Computed values

Mg4Ru2CuAg [P4/mmm], (3,3) superlattice; HSE; density of states within about 0.4 eV of the Fermi energy: 0.328 states/eV per atom
MnFe2Si [P4/mmm]; TM; density of states within about 0.4 eV of the Fermi energy: 0.709 states/eV per atom; spin polarisation of the electronic states near the Fermi level: -15.83 %; maximum local spin moment: 2.227 μ_B
BaLu2O2 [I4/mmm]; r²SCAN; density of states within about 0.4 eV of the Fermi energy: 0.449 states/eV per atom
CoNiSi2 [Pmm2], (1,1) superlattice; GGA-PBEsol; density of states within about 0.4 eV of the Fermi energy: 0.422 states/eV per atom; spin polarisation of the electronic states near the Fermi level: -13.08 %; maximum local spin moment: 0.289 μ_B
TaNbAu8Ag2 [P4/mmm], (1,1) superlattice; TPSS; density of states within about 0.4 eV of the Fermi energy: 0.477 states/eV per atom
Ni4SnBiSb2 [Pmm2], (1,1) superlattice; GGA-PBEsol; density of states within about 0.4 eV of the Fermi energy: 0.533 states/eV per atom
Zr3Sn [P63/mmc]; WC; density of states within about 0.4 eV of the Fermi energy: 0.996 states/eV per atom
hcp copper [P63/mmc]; r²SCAN; density of states within about 0.4 eV of the Fermi energy: 0.294 states/eV per atom
Ta2Pd5Ir5 [P2/m], (1,1) superlattice; HISS; density of states within about 0.4 eV of the Fermi energy: 0.461 states/eV per atom
MgLuAu2Zn2 [P-3m1]; vdW-DF-cx; density of states within about 0.4 eV of the Fermi energy: 0.415 states/eV per atom
AuCd-type MoPt; r²SCAN; density of states within about 0.4 eV of the Fermi energy: 0.626 states/eV per atom
LaCuHg2 [Cmcm]; vdW-DF-C09; density of states within about 0.4 eV of the Fermi energy: 0.653 states/eV per atom
FePd5 [Cmmm]; GGA-PBEsol; density of states within about 0.4 eV of the Fermi energy: 0.998 states/eV per atom; spin polarisation of the electronic states near the Fermi level: -30.60 %; maximum local spin moment: 3.277 μ_B
Mg2TaPd3 [P4/mmm]; HSE; density of states within about 0.4 eV of the Fermi energy: 0.348 states/eV per atom
CrMnAsP [P21], (2,2) superlattice; HSE12; density of states within about 0.4 eV of the Fermi energy: 0.248 states/eV per atom; spin polarisation of the electronic states near the Fermi level: -30.20 %; maximum local spin moment: 3.301 μ_B
TaRh [P4/mmm]; M11-L; density of states within about 0.4 eV of the Fermi energy: 0.815 states/eV per atom
Zr2Cu2SnSiP2 [P-4m2]; HSE; density of states within about 0.4 eV of the Fermi energy: 0.139 states/eV per atom
TaMoIrRh [Pmmm]; HSE; density of states within about 0.4 eV of the Fermi energy: 0.571 states/eV per atom
MnFe [Cmcm]; r²SCAN; density of states within about 0.4 eV of the Fermi energy: 1.308 states/eV per atom
Mo3Rh [Pm-3n]; rMS-RPBEl; density of states within about 0.4 eV of the Fermi energy: 1.155 states/eV per atom
Ti2Ir2SiGe [Pmn21]; v2-sregTM; density of states within about 0.4 eV of the Fermi energy: 0.651 states/eV per atom
TaMoCu3Ni3 [P-6m2], (1,1) superlattice; r2SCAN+rVV10; density of states within about 0.4 eV of the Fermi energy: 1.008 states/eV per atom
Zr2Si (dizirconium silicide) [P4/nmm]; GGA-PBEsol; density of states within about 0.4 eV of the Fermi energy: 0.687 states/eV per atom; Hill-averaged shear modulus GH: 66.90 GPa; polycrystalline Young's modulus (Hill): 171.0 GPa; C11: 174.9 GPa; C12: 119.9 GPa; C13: 70.46 GPa
Ag2SnAsP [P2/m], (1,1) superlattice; MS2 (remark: doubtful: the k-mesh, or the interpolation on it, may be too coarse); density of states within about 0.4 eV of the Fermi energy: 0.379 states/eV per atom